HfMoWTiO8 (Pmmm); LAK (remark: doubtful: the average over energy may be far from the value at the Fermi level itself, and can even change the other way); density of states within about 0.4 eV of the Fermi level: 0.284 states/eV per atom
ordered AlP0.375As0.625 (Cm), ordered, space group Cm, 50% unlike pairs; GFN1-xTB (tight binding); energy relative to the Cm order with 46% unlike pairs: -1.002 meV/atom
titanium orthosilicate (TiSiO4) (Cmmm), (001) plane strained biaxially by +1%; GGA-PBE; lattice constant a: 6.359 Å; lattice constant b: 6.424 Å; lattice constant c: 2.790 Å; density: 4.078 g/cm³; mean distance to the nearest neighbour: 1.847 Å; shortest distance from O to its first shell of neighbours: 1.817 Å
LiFeS2 (P-3m1); SCAN; largest spin moment on one atom: 0.992 μB
Ni5AuSn2 (Amm2), -1.5% [010] uniaxial strain; GGA-PBE; density of states within about 0.2 eV of the Fermi level: 0.582 states/eV per atom
WAg (Cmmm); SCAN (remark: doubtful); density of states within about 0.2 eV of the Fermi level: 0.594 states/eV per atom; mean Fermi velocity: 6.214 10⁵ m/s
PtAgCuAl (Pmmm); MACE-MPA-0 (machine-learned potential); bulk modulus: 151 GPa
Ti2AlN3 (P-3m1); GGA-PBE; bulk modulus: 264 GPa
cubic SnTiO3 (Pm-3m); mBJ; hole mass (harmonic mean over directions): 0.441 m_e
KLiPb2Cl6 (P4/mmm); HSE06@PBE; calculated smallest direct gap: 2.232 eV
Mg2LuCo9 (P63/mmc); GGA-PBE; largest spin moment on one atom: 1.540 μB
Mg2HgS2Se (Cm); MACE-MPA-0 (machine-learned potential); volume: 26 Å³ per atom
HfZr2TiO8 (C222), (001) plane strained biaxially by +2.4%; GGA-PBEsol; volume: 14 Å³ per atom
Ba3FeN3 (P63/m); PET-OMat-S (machine-learned potential); volume: 24 Å³ per atom
HfTi2C2N (P-3m1); PET-OMAD-S (machine-learned potential); volume: 10 Å³ per atom
Ta2NbWAl12 (Pmmm); GGA-PBEsol; lowest optical phonon at the zone centre (negative if imaginary): 105.4 cm⁻¹